Simulation summary

At the DFT (PBE) level, ordered Sn0.5GeSi1.5N4 in Pm, monoclinic shows an effective mass of electrons of 0.36 m_e.

At the WC level, Pb3ZrTi2O9 in Cm, monoclinic (under biaxial strain of +1% in the (001) plane) (remark: doubtful) shows an effective mass of electrons of 0.87 m_e.

According to DFT (r2SCAN), TiSiO4 in P-6m2 (remark: doubtful) has an effective mass of electrons of 6.93 m_e.

According to DFT (r2SCAN), SnSi5C6 in C2, monoclinic (under 10 GPa) has an effective mass of electrons of 0.29 m_e.

According to mBJ+SOC, SnSi3C4 in P-43m (-0.5% biaxial strain in the (111) plane) has an effective mass of electrons of 0.47 m_e.

At the DFT (PBE) level, TiWO5 in Pmc2_1, orthorhombic (remark: doubtful) shows an effective mass of electrons of 1.48 m_e.

According to rev-vdW-DF2, LaTa3O9 in C2/m, monoclinic (uniaxial strain ε = -1% along [010]) (remark: doubtful) has an effective mass of electrons of 0.47 m_e.

At the DFT-LDA level, CsPbClBr2 in P4/mmm (-4.5% uniaxial strain along [100], other dimensions held) shows an effective mass of electrons of 0.14 m_e.

At the DFT-LDA level, Al3AsP2 in P3m1, trigonal shows an effective mass of electrons of 0.32 m_e.

Experimentally, unstrained SiC (15R, R3m) has an electron mass of 1 m_e. At the GFN1-xTB (tight binding) level, 15R-SiC (under biaxial strain of -1.5% in the (0001) plane) shows an effective mass of electrons of 0.55 m_e.

According to DFT (PBE), CsPbF2I in Pmmm, orthorhombic has an effective mass of electrons of 0.49 m_e.

According to GLLB-SC, Zn2SO in Cm, monoclinic (+3% [001]/[100] shear strain) has an effective mass of electrons of 0.21 m_e.